First-principles data

[N12-SX] In2Ga3P3As2 [R3m, #160]: calculated band gap = 1.1 eV
[SevenNet-0 (machine-learned potential)] ZrAlSe [P4/nmm, #129], keeping the ZrGaSe lattice (remark: without LO-TO splitting): highest zone-center phonon frequency = 379 cm-1
[r2SCAN+D3(BJ)] Ba2OsBiO6 [R-3, #148] (remark: not the ground state): largest spin moment on one atom = 1.624 μB
[optB86b-vdW] Bi3SbSe3Te3 [R3m, #160] (remark: doubtful: it includes the strain energy of another functional's geometry): formation energy = -0.3 eV/atom
[HSE06] 2H-SiC [P63mc], +2.25% shear strain between [11-20] and [1-100]: calculated smallest direct gap = 4.970 eV; vs expt.: unstrained SiC (cubic, F-43m): smallest direct gap 6.0 eV (300 K)
[HSE06] Nb2Al3 [P4/m], on the lattice of Zr2Al3: calculated band gap = 0.0 eV
[optB86b-vdW] La2RuCuZn4 [Amm2]: density of states within about 0.2 eV of the Fermi level = 0.554 states/eV per atom
[optB86b-vdW+U] Pb6SiO8 [F-43m, #216]: hole mass (harmonic mean over directions) = 2.154 m_e
[PET-OMat-S (machine-learned potential)] BeAl2SiP4 [I-42m, #121] (remark: without LO-TO splitting): highest zone-center phonon frequency = 549 cm-1
[PBEsol] Hf3TiC2N2 [P4/mmm, #123]: bulk modulus = 267 GPa
[r2SCAN] Sc2SeS2 [Pm]: density = 3.366 g/cm³, mean distance to the nearest neighbour = 2.547 Å, lattice constant a = 6.570 Å, lattice constant b = 3.773 Å, lattice constant c = 9.496 Å, β of the conventional cell = 102.4 °
[PET-MAD-S 1.6 (machine-learned potential)] YMoC2 [P6_3/mmc, #194]: volume = 12 Å³/atom
[PBEsol] Ca3Cd2Cu2As4 [P-3m1]: lowest optical phonon at the zone centre (negative if imaginary) = 48.79 cm⁻¹
[TPSS] Si3C [Imm2], -4.5% biaxial strain in the (001) plane, other dimensions held: density of states within about 0.2 eV of the Fermi level = 0.196 states/eV per atom
[r2SCAN] CuRh4Ti5 [P4/mmm]: volume = 15 Å³/atom
[HSEsol] RePd8 [I4/mmm, #139]: density of states within about 0.2 eV of the Fermi level = 0.539 states/eV per atom